Computed values

Compound, Space group, System, Method, Remark, Result
Fe6AlSi, P4/mmm, "(112) surface, ending in Fe6AlSi over Fe6AlSi", DFT-r2SCAN, -, γ_surf 2.13 J m⁻²
Ta2NbW3Mo6, Immm, "(001) surface, ending in TaWMo2 over NbWMo2", DFT-r2SCAN, -, γ_surf 3.15 J m⁻²
monoclinic HfO2, P21/c, S on O's site next to S on O's site, PBE0, the host may rearrange around S_O–S_O(+8); S_O–S_O(+8) may not be converged; a level of S_O–S_O may be missing, E_b for (S_O–S_O)⁸⁺ formed from S_O⁴⁺ + S_O⁴⁺ (isolated defects minus complex) -1.54 eV
hexagonal La2O3, -, "Vac_O-mediated C_O diffusion, q=0", DFT-r2SCAN, -, E_m in the (0 0 1) plane 0.94 eV; max. E_TS over solute jumps 0.94 eV; upper limit on E_mig for 3D diffusion 1.07 eV
Cu3Ti2Ta2O12, C2/m, "(001) surface, ending in 2 O over Cu2Ti2O2, from the bulk band edges", DFT-r2SCAN, -, ionization potential 6.57 eV
Cu2ZnSiTeS3, Cm, "Pm_Cu, in the growth that favours it most", r2SCAN with HSE06 band edges, further charges may be stable, formation energy with the Fermi level at midgap 3.48 eV
Rb3Ac2BiS6, C2/m, Zr on Ac's site, DFT-HSE06, -, triple acceptor level (2−/3−) above E_v 3.19 eV; triple acceptor level (2−/3−) below E_c 0.57 eV
delafossite CuAlO2, R-3m, -, r2SCAN with HSE06 band edges, only lower bounds, Fermi-level limit for hole doping measured upward from the top of the valence band -1.52 eV; n-type doping limit (E_CBM − E_F) 1.30 eV